crystal  case  method  remark  transition level above valence band of monoclinic HfO2 (-1/-2) [eV]
a regular Si atom (as a self-trapping site) near the interface of monoclinic HfO2(001) on amorphous SiO2  0.6 Å into the amorphous SiO2 from interface 1, at a site bonded to 4 O  TASK  one site in one model; a metastable level in HSE06; includes a wider rearrangement of the stack; the carrier is trapped on other atoms nearby; the same calculation in HSE06 missed its lab check  4.58